DFT results

crystal  system  theory  remark  result
nitrogen at the coincidence-lattice interface of copper (111) with the oxygen-terminated (0001) face of α-quartz SiO$_2$  area per solute 0.66 nm², supercell with 4:1 surface cells, rotation angle 0°, in-plane strains in SiO$_2$ of 2.8% and 2.8%  r²SCAN  not checked against measurements; an idealized interface, with no sites tried inside the SiO2; the conductor would break within itself first; the bare oxygen-rich face may have a lower form  interstitial-solute segregation energy to the Cu fracture surface from bulk copper (negative for favorable segregation) -1.44 eV
N-doped Σ13 (320)[001] symmetric tilt grain boundary in fcc Cu  solute concentration at the boundary of 1 atom/0.69 nm²  r²SCAN  not checked against measurements  E$_{seg}$^FS of an interstitial solute from bulk Cu, solute kept at its as-cleaved position (negative = bound) -1.05 eV
H at the coincidence interface of Cu(111) with Si-terminated 3C-SiC(111)  one solute atom per 0.72 nm², matched at 13:9 surface cells, rotated by 13.9°, SiC strained by -1.4% and -1.4%  r²SCAN  not checked against measurements; an idealized interface, with no sites tried inside the SiC; the conductor would break within itself first; includes a transfer of charge that parted faces wouldn't have  E$_{seg}$,FS (interstitial site in bulk Cu, solute on the SiC fracture surface, negative if favourable) -1.96 eV
interfacial C in the Cu(111)/N-TaN(0001) coincidence interface (N-terminated TaN, WC structure type)  area per solute 0.66 nm², supercell with 4:3 surface cells, rotation angle 30°, in-plane strains in TaN of -0.6% and -0.6%  r²SCAN  not checked against measurements; an idealized interface, with no sites tried inside the TaN; the fracture surfaces are metastable  interstitial-solute segregation energy to the Cu fracture surface from bulk copper (negative for favorable segregation) -0.29 eV